Q: What does r2SCAN give for Ba2HfF8 (Cm)?
A: The elastic constant C46 is -4.0 GPa.

Q: What does r2SCAN give for Ca2PtSi2 (C2/m)?
A: The elastic constant C11 is 116 GPa, the elastic constant C12 is 45.7 GPa, the elastic constant C13 is 41.6 GPa, the elastic constant C22 is 156 GPa, the elastic constant C23 is 47.5 GPa and the elastic constant C33 is 141 GPa.

Task: estimate the r2SCAN result for TiNb3C4 (Cmmm).
Answer: elastic constant C11 572 GPa, elastic constant C12 131 GPa, elastic constant C13 195 GPa, elastic constant C22 645 GPa, elastic constant C23 129 GPa and elastic constant C33 577 GPa

Q: What does r2SCAN give for La2NiGe2 (C2/m)?
A: The elastic constant C44 is 41.9 GPa, the elastic constant C55 is 25.7 GPa, the elastic constant C66 is 29.8 GPa, the elastic constant C15 is -6.4 GPa, the elastic constant C25 is 11.8 GPa and the elastic constant C35 is 7.5 GPa.

Task: estimate the r2SCAN result for Na3MnAs2 (Ibam).
Answer: elastic constant C11 21.0 GPa, elastic constant C12 24.8 GPa, elastic constant C13 11.8 GPa, elastic constant C22 46.7 GPa, elastic constant C23 22.4 GPa and elastic constant C33 48.5 GPa

Q: What does r2SCAN give for LaCoAl (C2/m)?
A: The elastic constant C46 is 4.5 GPa.

Q: What does r²SCAN+rVV10 give for C4H14CoN2O6P2 (C2/c)?
A: The elastic constant C44 is 10.6 GPa, the elastic constant C55 is 6.7 GPa, the elastic constant C66 is 9.2 GPa, the elastic constant C15 is -0.3 GPa, the elastic constant C25 is -5.5 GPa and the elastic constant C35 is 4.3 GPa.

Task: estimate the r²SCAN+rVV10 result for In2Se (C2/m).
Answer: elastic constant C46 4.9 GPa